Simulation summary

Q: What does PET-OMat-S (machine-learned potential) give for a (11-20)-oriented WSiC2 surface (#160) (slab thickness = 9.3 Å)?
A: The surface energy per unit area is 1.91 J/m2.

Q: What does LDA give for Pd3B2 (#167)?
A: The N(E) within ~0.4 eV of EF is 0.189 states/eV per atom.

Task: estimate the LDA result for a two-dimensional crystal of ordered GeS0.25Se0.75 (#11) (2-layer slab).
Answer: electron affinity 3.94 eV

Q: What does r²SCAN+SOC give for Ta substituting for Hf in HfPd2Ag (P4/mmm) (1 in 8)?
A: The N(E) within ~0.4 eV of EF is 0.384 states/eV per atom.

Q: What does r2SCAN give for a (11-20)-oriented MnNiF6 surface (#148) (slab thickness = 4.9 Å)?
A: The average distance from each atom to its closest neighbor is 1.789 Å, the vertical distance between the film's topmost and bottommost nuclei is 4.615 Å and the separation of the closest pair of atoms is 1.726 Å.

Task: estimate the r2SCAN result for a Ge substitutional on Au (Ge(Au)) in A15 V3Au (#223) (substituted fraction x = 1/8).
Answer: N(E) within ~0.4 eV of EF 1.210 states/eV per atom

Q: What does HSE06 give for a (010)-oriented Fe6PdNi5 surface (#65) (slab thickness = 10.6 Å) (remark: doubtful: it includes the strain energy of another functional's geometry)?
A: The surface energy per unit area is 2.04 J/m2.

Q: What does r²SCAN+rVV10 give for a (001)-oriented CrIr4 surface (#87) (slab thickness = 3.8 Å) (remark: doubtful)?
A: The calculated electronic band gap is 0.00 eV.

Task: estimate the LDA result for a sheet of KSnFBr2 (P21/m) (2 layers).
Answer: effective mass of electrons 0.47 m₀

Q: What does HSE06 give for a Na substitutional on Ca (Na(Ca)) (site 2 of 3) in ordered Sr0.5Ca2.5Mg2 (#123) (substituted fraction x = 1/20)?
A: The N(E) within ~0.4 eV of EF is 0.766 states/eV per atom.

Q: What does HSE06 give for a (110)-oriented NaLiZnSe2 surface (#12) (slab thickness = 7.6 Å)?
A: The surface energy per unit area is 0.49 J/m2.

Task: estimate the PBEsol result for a Mn substitutional on Ti (Mn(Ti)) (site 1 of 3) in Ti4Ni3 (#148) (substituted fraction x = 1/16).
Answer: ΔE_sub -1.14 eV